Calculated properties

crystal	theory	remark	exchange frequency per pathway with a surface atom at 25 °C [s⁻¹]	exchange frequency per pathway with a surface atom at 100 °C [s⁻¹]	exchange frequency per pathway with a surface atom at 250 °C [s⁻¹]	exchange frequency per pathway with a surface atom at 400 °C [s⁻¹]
single Cu adatom on the Cu_0.75Pb_0.25 surface alloy on Cu(111) (alloyed in the top layer only)	transition-state theory on r2SCAN+rVV10	not checked against measurements; the added element's arrangement is assumed; the prefactor is assumed, and may be tenfold off	0.00022	0.37	1800	190000